First-principles data

Zr$_3$O in P6$_3$22 was studied in r2SCAN meta-GGA, where its a-axis resistivity at room temperature equals 180 μΩ cm and its resistivity ρ$_c$ at room temperature equals 65 μΩ cm.

Within HSE06 + spin-orbit coupling, conduction-band electrons in ZnGa$_2$Te$_3$S in P1 is found to have a Seebeck coefficient α for a doping density of 1e+18/cm³ at 900 K of -509 μV K⁻¹, a Seebeck coefficient α for a doping density of 1e+19/cm³ at 900 K of -319 μV K⁻¹ and a Seebeck coefficient α for a doping density of 1e+20/cm³ at 900 K of -176 μV K⁻¹.

HoNiGe$_3$ in Cmmm was studied in r2SCAN meta-GGA, where its T$_c$ (μ* = 0.10, no 4f moments) equals 1.1 K and its T$_c$ (μ* = 0.16, no 4f moments) equals 0.26 K.

Within r2SCAN meta-GGA, Mg$_2$NbN$_3$ in C2/c is found to have a c$_v$ at 298 K of 0.585 J/(g K).

D022 TaPd3 in I4/mmm was studied in r2SCAN meta-GGA, where its phonon energy ħω below which 50% of the resistivity ρ(77 K) arises equals 15 meV.

Within r2SCAN meta-GGA, HfSnO$_4$ in I4$_1$md (calculated at 600 K) is found to have a median phonon MFP for thermal transport of 28 nm, a median velocity of the phonons responsible for heat conduction of 3.2 km s⁻¹ and a median lifetime of the phonons responsible for heat conduction of 8.2 ps.

lithium nitridotungstate in P4$_2$/nmc (calculated at 300 K) was studied in r2SCAN meta-GGA, where its lattice thermal conductivity along the a axis equals 9.3 W/mK, its κ$_L$,b equals 9.3 W/mK and its κ$_L$,c equals 9.2 W/mK.

Conduction-band electrons in palladium(II) hexafluoroantimonate in P$\bar{1}$ was studied in HSE06 + spin-orbit coupling (remark: The electrons are so heavy that they may hop rather than move in bands, which the calculation assumes), where its peak relaxation-time-normalized power factor at room temperature equals 12 ×10¹⁰ W/(m K² s), its peak relaxation-time-normalized power factor at 600 K equals 15 ×10¹⁰ W/(m K² s) and its peak relaxation-time-normalized power factor at 900 K equals 15 ×10¹⁰ W/(m K² s).

Within HSE06 + spin-orbit coupling, conduction-band electrons in Ta$_2$PdS$_6$ in C2/m is found to have a peak relaxation-time-normalized power factor at room temperature of 28 ×10¹⁰ W/(m K² s), a peak relaxation-time-normalized power factor at 600 K of 47 ×10¹⁰ W/(m K² s) and a peak relaxation-time-normalized power factor at 900 K of 62 ×10¹⁰ W/(m K² s).

Hole carriers in α-zirconium oxyphosphate in C2/m was studied in r²SCAN + spin-orbit coupling, where its Seebeck coefficient α for a doping density of 1e+18/cm³ at 900 K equals 818 μV K⁻¹, its Seebeck coefficient α for a doping density of 1e+19/cm³ at 900 K equals 619 μV K⁻¹, its Seebeck coefficient α for a doping density of 1e+20/cm³ at 900 K equals 421 μV K⁻¹ and its Seebeck coefficient α for a doping density of 1e+21/cm³ at 900 K equals 224 μV K⁻¹.

Cu2ZnO4 in I41/amd was studied in r²SCAN + spin-orbit coupling (remark: The undoped crystal's own electrons and holes change the coefficient by 10 μV/K or more up to 10¹⁹ per cm³ at 600 K and up to 10²⁰ at 900 K, and the second set's often at heavier doping and lower temperature too. Those values, of which some even have their sign reversed, hang on the gap, and on giving electrons and holes the same relaxation time. r2SCAN usually makes a gap too narrow. HSE06 gives these bands a gap of 2.26 eV), where its intrinsic carrier density at room temperature equals 1.8e+15 cm^-3, its intrinsic carrier density at 600 K equals 2.7e+18 cm^-3 and its intrinsic carrier density at 900 K equals 3.7e+19 cm^-3.

Hole carriers in ZrPdGe in Pnma was studied in HSE06 + spin-orbit coupling, where its Seebeck coefficient α for a doping density of 1e+18/cm³ at 600 K equals -18 μV K⁻¹, its Seebeck coefficient α for a doping density of 1e+19/cm³ at 600 K equals -16 μV K⁻¹, its Seebeck coefficient α for a doping density of 1e+20/cm³ at 600 K equals 3 μV K⁻¹ and its Seebeck coefficient α for a doping density of 1e+21/cm³ at 600 K equals 67 μV K⁻¹.

CaV$_3$O$_5$ in P2$_1$/m was studied in r²SCAN+U and HSE06, where its ω$_{LO}$,max equals 753 cm-1.

Within r²SCAN+U, BaDy2MnO5 in Pnma (at 600 K) is found to have a cubic-to-harmonic force ratio in percent at classical thermal displacements of 20, a percent of heat-carrying phonon scattering due to four-phonon processes of 14 and a percentage of lattice thermal conductivity from wave-like tunnelling of 34.

Within r²SCAN+rVV10, chalcopyrite MgGeSb$_2$ (calculated at 600 K) is found to have an upper cut-off frequency enclosing 50% of the integrated spectral thermal conductivity κ(ω) for 100 nm grains of 42 cm-1 and an upper cut-off frequency enclosing 90% of the integrated spectral thermal conductivity κ(ω) for 100 nm grains of 86 cm-1.

Within HSE06 hybrid DFT, SrAlSi$_5$O$_2$N$_7$ in P1 is found to have a high-frequency dielectric constant ε$_∞$ of 3.52, a real part of the refractive index of 1.88, a birefringence Δn of 0.041, a reflectance in the transparent region below the gap of 0.093 and an electronic polarizability α$_e$ of 21.3 Å³ per formula unit.

Within r2SCAN meta-GGA, CoAl$_2$Si$_2$ in C2/m is found to have a maximum phonon wavenumber of 439 cm-1, a ⟨ω$_{ph}$⟩ of 266 cm-1, a Debye temperature from the first moment of the phonon density of states of 511 K, a maximum phonon gap of 0 cm-1, a zero-point energy correction of 49.5 meV per atom and a c$_v$ at 298 K of 0.637 J/(g K).

CaTaIr$_2$Al in I$\bar{4}$m2 was studied in PBEsol + spin-orbit coupling, where its EPC constant λ equals 0.36, its percentage of the electron-phonon coupling constant λ from the three lowest branches equals 50 %, its critical temperature for superconductivity equals 0.00 K, its anisotropic T$_c$ equals 0.00 K, its phonon-enhanced Sommerfeld coefficient equals 9.1 mJ/(K² mol of formula units) and its N_↑(E$_F$) + N_↓(E$_F$) equals 0.57 per eV per atom.

ordered Mg$_{0.5}$Zn$_{0.5}$S in Pmn2$_1$ was studied in r2SCAN meta-GGA, where its elastic constant C$_{11}$ equals 106 GPa, its elastic constant C$_{12}$ equals 53.2 GPa, its elastic constant C$_{13}$ equals 43.6 GPa, its elastic constant C$_{22}$ equals 107 GPa, its elastic constant C$_{23}$ equals 46.8 GPa and its elastic constant C$_{33}$ equals 113 GPa.

Within HSE06 hybrid DFT, double perovskite Ba2MgWO6 in Fm-3m is found to have a high-frequency dielectric constant ε$_∞$ of 4.05, a real part of the refractive index of 2.01, a birefringence Δn of 0.000, a reflectance in the transparent region below the gap of 0.113 and an electronic polarizability α$_e$ of 16.1 Å³ per formula unit.

Within HSE06 + spin-orbit coupling, conduction-band electrons in Al$_3$O$_3$N in Pnma is found to have a Seebeck coefficient α for a doping density of 1e+18/cm³ at 600 K of -456 μV K⁻¹, a Seebeck coefficient α for a doping density of 1e+19/cm³ at 600 K of -262 μV K⁻¹ and a Seebeck coefficient α for a doping density of 1e+20/cm³ at 600 K of -99 μV K⁻¹.

Within r²SCAN + spin-orbit coupling, hole carriers in Cd$_3$O$_2$Cl$_2$ in P2$_1$/c is found to have a Seebeck coefficient α for a doping density of 1e+18/cm³ at 900 K of 787 μV K⁻¹, a Seebeck coefficient α for a doping density of 1e+19/cm³ at 900 K of 588 μV K⁻¹, a Seebeck coefficient α for a doping density of 1e+20/cm³ at 900 K of 391 μV K⁻¹ and a Seebeck coefficient α for a doping density of 1e+21/cm³ at 900 K of 202 μV K⁻¹.

Within r2SCAN meta-GGA, CaAg2Ge2 in I4/mmm is found to have a thermal pressure coefficient along the a axis at room temperature of 4.0 MPa/K, a thermal pressure coefficient along the b axis at room temperature of 4.0 MPa/K and a temperature derivative of thermal pressure in the c direction at room temperature of 3.9 MPa/K.

Within r²SCAN+rVV10 and r²SCAN, AgCu$_2$NbSe$_4$ in P$\bar{4}$2m is found to have an elastic constant C$_{11}$ of 78.6 GPa, an elastic constant C$_{12}$ of 17.3 GPa, an elastic constant C$_{13}$ of 14.4 GPa, an elastic constant C$_{33}$ of 67.9 GPa, an elastic constant C$_{44}$ of 11.4 GPa and an elastic constant C$_{66}$ of 20.6 GPa.